Calculated properties

Compound; Space group; Case; Theory; Remark; Defect formation enthalpy ΔHf [eV]
NaFeAlH6; P312; neutral Al-on-Fe antisite, 72-atom cell, from the pure elements; PET-OMat-S (machine-learned potential); -; 0.76
C₃Ru₂Ti₅; R3̄m, rhombohedral; V_Ti (q = 0) defect (site 1 of 3), relative to the pure elements, supercell of 40 atoms; DFT (r2SCAN); -; 7.62
CaNPt; P4₂/mmc, tetragonal; V_Ca (q = 0) defect, relative to the pure elements, supercell of 24 atoms; OFR2; doubtful: it includes the strain energy of another functional's geometry; 3.75
LaNa₂Se₄Y; P2/m, monoclinic; La_Y (q = 0) defect, relative to the pure elements, supercell of 32 atoms; hybrid DFT (HSE06); doubtful: it includes the strain energy of another functional's geometry; -0.12
BaRu2AsP; I4mm; neutral As vacancy, 25-atom cell, from the pure elements; DFT (PBEsol); -; 4.45
RhCu2Zn5; C2/m; neutral Rh-on-Zn antisite (next to 4 Cu, 2 Rh and 6 Zn), 32-atom cell, from the pure elements; PET-OMAD-S (machine-learned potential); -; -0.06
C₅NbSi₄; I4̄m2, tetragonal; C_Si (q = 0) defect (site 2 of 2), relative to the pure elements, supercell of 50 atoms; DFT (r2SCAN); -; 3.41
AlAu₃Y₄; Pmm2, orthorhombic; V_Y (q = 0) defect (next to 4 Al and 3 Au), relative to the pure elements, supercell of 32 atoms; DFT (PBEsol); -; 2.44
Al₃As₄In₃Sb₂; C222, orthorhombic; V_In (q = 0) defect (next to 2 As and 2 Sb), relative to the pure elements, supercell of 24 atoms; DFT (PBEsol); doubtful; 2.66
Y2MnSnO6; R3; neutral H interstitial, 40-atom cell, from the pure elements; hybrid DFT (HSE06); doubtful: it includes the strain energy of another functional's geometry; 1.90
Ba₂O₇Ta₂; Cmcm, orthorhombic; V_Ba (q = 0) defect (6-fold site), relative to the pure elements, supercell of 44 atoms; PET-OMat-S+D3(BJ) (machine-learned potential); -; 9.36
Al7P2As3Sb2; R3m; neutral Al-on-As antisite (site 1 of 3), 56-atom cell, from the pure elements; DFT (r2SCAN); doubtful; 3.79
Ir₂MnMo; P4/mmm, tetragonal; Nᵢ (q = 0) defect, relative to the pure elements, supercell of 32 atoms; PET-OMat-S (machine-learned potential); -; 0.44
AlCuPt; P3̄m1, trigonal; V_Al (q = 0) defect, relative to the pure elements, supercell of 36 atoms; r2SCAN+D3(BJ)-ATM; -; 2.43
Al₂In₃NP₄; Cm, monoclinic; Inᵢ (q = 0) defect, relative to the pure elements, supercell of 30 atoms; DFT (PBEsol); -; 3.06
Al₃NbNi₂; P4/mmm, tetragonal; V_Al (q = 0) defect (8-fold site), relative to the pure elements, supercell of 24 atoms; MACE-MPA-0 (machine-learned potential); -; 2.47
BaLaTe2; P63/mmc; neutral La vacancy, 32-atom cell, from the pure elements; MACE-MPA-0 (machine-learned potential); -; 1.85
Ba2Pd6SiP; R-3m; neutral Ba vacancy, 30-atom cell, from the pure elements; DFT (LDA); doubtful: it includes the strain energy of another functional's geometry; 4.54
Cd₅Se₃Te₄Zn₂; R3m, rhombohedral; V_Zn (q = 0) defect (next to 1 Se and 3 Te), relative to the pure elements, supercell of 42 atoms; N12; doubtful: it includes the strain energy of another functional's geometry; 2.63
NiSnZr₄; P4/mcc, tetragonal; V_Ni (q = 0) defect, relative to the pure elements, supercell of 24 atoms; PET-OMat-S (machine-learned potential); -; 1.86
CrNi7; Fm-3m; neutral Cr vacancy, 32-atom cell, Ni-rich; DFT (r2SCAN); doubtful; 1.42
C₃GeSi₄; Pm, monoclinic; V_Si (q = 0) defect (site 4 of 8), relative to the pure elements, supercell of 32 atoms; DFT (LDA); doubtful: it includes the strain energy of another functional's geometry; 1.35
ScSb5Se3Te6; P1; neutral Te vacancy (site 1 of 6), 30-atom cell, from the pure elements; r2SCAN+D3(BJ); -; 1.74
martensitic Co₂NbSn; -; V_Sn (q = 0) defect (14-fold site), relative to the pure elements, supercell of 32 atoms; PET-OMat-S (machine-learned potential); -; 2.30